We ran DFT (PBE) on In4Ga3Sb7 (R3m) and found that its atomic volume is 34 Å³/atom. We ran WC on MgCaNF (I-4m2) and found that its atomic volume is 13 Å³/atom. When ZrTaSi2 (P21/m) (-2.4% uniaxial strain along [001]) is calculated with DFT (PBE), the atomic volume is 16 Å³/atom. We ran rigid-ion Morse (force field) on Mg2Zn3O5 (Imm2) (-2.25% biaxial strain in the (001) plane) and found that its atomic volume is 12 Å³/atom. We ran DFT (LDA) on ordered In0.25Ga0.5Al0.25Sb (Cm) (P = 4.5 GPa) and found that its atomic volume is 28 Å³/atom. When HfFe2BaO6 (P4/mmm) is calculated with MACE-MPA-0 (machine-learned potential), the atomic volume is 12 Å³/atom. When Cu3Eu2P2As2 (Ibam) is calculated with PBE+U, the atomic volume is 20 Å³/atom. We ran PBE+D3(BJ) on ZrS2 (P-3m1) and found that its atomic volume is 22 Å³/atom.